Computed values

r2SCAN+rVV10//rev-vdW-DF2 run on conversion of adsorbed Rh(CH2CHCHCH2) and adsorbed oxygen into adsorbed Rh(CH2CHCHCH) and adsorbed OH on Rh(111) (remark: this method puts whole depositions too far uphill; the slab's lower magnetic state isn't used) finished: reaction energy (each species adsorbed separately) = -0.01 eV
r2SCAN+rVV10//rev-vdW-DF2 run on CH3C(CH)OH(ads) → CH2C(CH)OH(ads) + H(ads) on the Ru(0001) surface (remark: not checked against measurements) finished: reaction energy (each species adsorbed separately) = -0.25 eV
r2SCAN+rVV10 run on p(2×2) asymmetric-dimer structure of clean Si(100), reaction SiH3Me → SiCH5* + H* (SiH3Me = methylsilane), surface cell area 1.18 nm² (remark: not checked against measurements) finished: reaction energy (from the separated reactants to the adsorbed products) = -2.14 eV
rev-vdW-DF2 run on conversion of adsorbed MoO2(C2H5)Br and adsorbed hydrogen into adsorbed MoO2Br and adsorbed C2H6 on Mo(110) (remark: this method puts whole depositions too far uphill) finished: reaction energy (each species adsorbed separately) = 0.53 eV
RPBE//rev-vdW-DF2 run on H atom transfer from adsorbed AlH2Cl to the Al-terminated θ-CuAl2(001) surface, leaving AlHCl* (remark: this method puts whole depositions too far uphill) finished: reaction energy (each species adsorbed separately) = 0.02 eV
RPBE//r2SCAN+rVV10 run on α-cristobalite SiO2(101) with 4.9 single silanols per nm², reaction O-Hf(NEtMe)3* + N2H4 → O-Hf(NEtMe)2(NHNH2)* + HNEtMe (co-reactant's ligand exchange; following O-H* + Hf(NEtMe)4 → O-Hf(NEtMe)3* + HNEtMe; the grafted Hf is bonded to one O and one OH of the surface), 1.63 nm² cell (remark: not checked against measurements; other bonds change too) finished: reaction energy (from the separated reactants to the separated products) = -1.54 eV, reaction energy (from the separated reactants to the adsorbed products, before desorption) = -0.42 eV
rev-vdW-DF2//r2SCAN+rVV10 run on TiN(111), with a full layer of O in the places of the next N, and H on one O in three, reaction O-H* + RuCp2 → O-Ru(C5H5)* + CpH (RuCp2 = bis(cyclopentadienyl)ruthenium), 0.93 nm² cell (remark: not checked against measurements) finished: reaction energy (from the separated reactants to the adsorbed products) = 1.12 eV, reaction energy (from the separated reactants to the separated products) = 1.06 eV, desorption energy of the gaseous product = -0.06 eV
RPBE//rev-vdW-DF2 run on the reaction CHCHCHCHC* → CHCHCHC* + CH* on Al/Rh-terminated RhAl(110) (remark: not checked against measurements) finished: reaction energy (each species adsorbed separately) = 0.81 eV
rev-vdW-DF2//r2SCAN+rVV10 run on hydroxylated β-Ga2O3(010) with a terminal-OH coverage of 5.8 per nm² and a bridging-OH coverage of 5.8 per nm², reaction O-H* + Sn(tBu)(NMe2)3 → O-Sn(tBu)(NMe2)2* + HNMe2 (first ligand exchange), 1.37 nm² supercell (remark: not checked against measurements; other bonds change too) finished: reaction energy (from the separated reactants to the separated products) = -1.24 eV, reaction energy (from the separated reactants to the adsorbed products, before desorption) = -1.26 eV
rev-vdW-DF2//r2SCAN+rVV10 run on pristine W(110), reaction Hf(NMe2)4 → Hf(NMe2)3* + NMe2* (Hf(NMe2)4 = tetrakis(dimethylamido)hafnium) at a full inhibitor layer of trichloro(propyl)silane (bound by Si(nPr)Cl3 → SiC3H7* + 3 Cl*; 1.3 per nm²), surface cell area 1.48 nm² (remark: not checked against measurements; the inhibitors move aside, over an unknown barrier) finished: reaction energy (from the separated reactants to the adsorbed products) = -1.70 eV
r2SCAN+rVV10//rev-vdW-DF2 run on CoH(PF3)* fragmentation step giving CoH* + PF3* on an Co(0001) slab (remark: this method puts whole depositions too far uphill; a ligand is bound by another atom than usual) finished: reaction energy (each species adsorbed separately) = 0.06 eV
rev-vdW-DF2//r2SCAN+rVV10 run on amorphous HfO2 with 6.7 OH per nm², reaction O-H* + Hf(NMe2)4 → O-Hf(NMe2)3* + HNMe2 (Hf(NMe2)4 = tetrakis(dimethylamido)hafnium) at a full inhibitor layer of hexamethyldisilazane (bound by SiMe3(NHSiMe3) + H* → SiC3H9* + SiC3H11N; 2.5 per nm²), 1.19 nm² cell (remark: not checked against measurements; a surface atom is drawn up, over an unknown barrier; one patch of a glass that a learned potential made) finished: reaction energy (from the separated reactants to the adsorbed products) = -0.38 eV, reaction energy (from the separated reactants to the separated products) = -0.01 eV
optB88-vdW//rev-vdW-DF2 run on reaction AlCpCl* → AlCl* + (Cp)* on Al-terminated γ-TiAl(110) (remark: this method puts whole depositions too far uphill) finished: reaction energy (each species adsorbed separately) = 0.24 eV
optB88-vdW//rev-vdW-DF2 run on the reaction CH2CHCHCH2* → CH2CHCCH2* + H* on Ir(111) (remark: not checked against measurements) finished: reaction energy (each species adsorbed separately) = -0.25 eV
rev-vdW-DF2//r2SCAN+rVV10 run on β-Si3N4(0001) with 6.0 NH2 and 6.0 NH per nm², etch step (*N)2SiF2 + MeOH(g) → (*N)SiF2(OCH3) + *NH (MeOH breaking the Si-N back bond; once the site has reacted with 1 HF; the site also has a dative bond to *NH2), 1.50 nm² cell (remark: not checked against measurements; other bonds change too) finished: reaction energy (from the separated reactants to the product) = -1.01 eV, reaction energy (from the separated reactants to the product, at the best site found) = -1.01 eV
optB88-vdW//rev-vdW-DF2 run on the reaction CpH* → (Cp)* + H* on N-terminated ε-TaN(10-11) (remark: not checked against measurements) finished: reaction energy (each species adsorbed separately) = -0.62 eV
rev-vdW-DF2 run on CH3CH2CH2(ads) → CH3CH2CH(ads) + H(ads) on the Pt(111) surface (remark: not checked against measurements) finished: reaction energy (each species adsorbed separately) = -0.05 eV
r2SCAN+rVV10//rev-vdW-DF2 run on the reaction Ti(C6H6)2* → Ti(C6H6)* + C6H6* on Si-terminated C54-TiSi2(111) (remark: this method puts whole depositions too far uphill) finished: reaction energy (each species adsorbed separately) = -1.47 eV
rev-vdW-DF2 run on the reaction TiF4* + AlI2* → AlFI2* + TiF3* on Al-terminated Al3Ti(110) (remark: this method puts whole depositions too far uphill) finished: reaction energy (each species adsorbed separately) = 0.50 eV
optB88-vdW//rev-vdW-DF2 run on elementary step CH3CH* + * → CH2CH* + H* on NiSi2(111) with Si termination (remark: not checked against measurements) finished: reaction energy (each species adsorbed separately) = -0.10 eV
rev-vdW-DF2//r2SCAN+rVV10 run on amorphous Al2O3 with 7.2 OH per nm², reaction O-H* + PH3 → O-PH2* + H2, 1.11 nm² cell (remark: not checked against measurements; one patch of a glass that a learned potential made; other bonds change too; the slab has a lower form) finished: reaction energy (from the separated reactants to the adsorbed products) = -0.14 eV, reaction energy (from the separated reactants to the separated products) = -0.07 eV, desorption energy of the gaseous product = 0.07 eV
RPBE//r2SCAN+rVV10 run on otherwise clean Si(001)-(2×1) with one subsurface C atom directly below the reaction site, reaction SiH2* → SiH* + H* (decomposition of an adsorbed fragment; the group's H moves to a surface Si atom that is bonded to its site) bridging neighbouring atoms of two dimers in one row (Si and Si), 2.36 nm² supercell (remark: not checked against measurements; a state with two lone dangling bonds may have a lower, spin-polarized form) finished: reaction energy = -0.23 eV
optB88-vdW//r2SCAN+rVV10 run on pristine Cu(111), reaction imidazole → C3H3N2* + H* (by C-H scission), surface cell area 0.88 nm² (remark: not checked against measurements) finished: reaction energy (from the separated reactants to the adsorbed products) = -0.54 eV
r2SCAN+rVV10//rev-vdW-DF2 run on AlBr2Cl* dissociation to AlBr2* + Cl* on the Al3Sc(111) surface exposing both Al and Sc (remark: this method puts whole depositions too far uphill) finished: reaction energy (each species adsorbed separately) = -0.15 eV
r2SCAN+rVV10//rev-vdW-DF2 run on reaction Rh(C2H4)* → Rh* + C2H4* on Si-terminated MnP-type RhSi(011) (axes b < a < c) (remark: this method puts whole depositions too far uphill) finished: reaction energy (each species adsorbed separately) = 0.62 eV
r2SCAN+rVV10//rev-vdW-DF2 run on SiI4* dissociation to SiI3* + I* on the NiSi(111) surface exposing both Ni and Si (remark: not checked against measurements) finished: reaction energy (each species adsorbed separately) = -2.07 eV
RPBE//rev-vdW-DF2 run on formation of Mo(NH2)F2* and H* from Mo(NH3)F2* on the Mo/N-terminated β-Mo2N(001) slab (remark: this method puts whole depositions too far uphill) finished: reaction energy (each species adsorbed separately) = -0.35 eV
RPBE//r2SCAN+rVV10 run on a-AlOF, ligand transfer F* + Sn(acac)2 → acac* + SnF(acac), which hands acac to a top Al atom (originally bonded to 4 F and 2 O), 1.39 nm² supercell (remark: not checked against measurements; one site of one small amorphous model; the product has a lower form; the starting site has a lower form) finished: reaction energy (from the separated reactants to the separated products) = 1.70 eV, desorption energy of the gaseous product = -0.97 eV
rev-vdW-DF2 run on the reaction CH3CCH* → CH3CC* + H* on Sc/Si-terminated ScSi(010) (axes c < a < b) (remark: not checked against measurements) finished: reaction energy (each species adsorbed separately) = 0.07 eV
r2SCAN+rVV10//rev-vdW-DF2 run on reaction Co(tmeda)Cl2* → CoCl2* + tmeda* on Co/Si-terminated CoSi(100), tmeda: tetramethylethylenediamine (remark: this method puts whole depositions too far uphill; the energy of spin polarization is rev-vdW-DF2's; the slab's lower magnetic state isn't used) finished: reaction energy (each species adsorbed separately) = -0.17 eV
rev-vdW-DF2 run on the reaction WOF4* + Si* → WOF3* + SiF* on Si-terminated tetragonal WSi2(112) (remark: this method puts whole depositions too far uphill; the surface itself rearranges) finished: reaction energy (each species adsorbed separately) = -1.77 eV
RPBE//rev-vdW-DF2 run on the reaction Al(N(CH3)2)(EtCp)* → Al(EtCp)* + N(CH3)2* on Al/Ni-terminated NiAl(110) (remark: this method puts whole depositions too far uphill) finished: reaction energy (each species adsorbed separately) = 0.18 eV